Calculated properties

Zn2HfGeO6 (space group R3, No. 146) by r²SCAN (remark: doubtful: it includes the strain energy of another functional's geometry) → alloy formation enthalpy from the R3c parent compounds ZnHfO3 and ZnGeO3 -5.500 meV/atom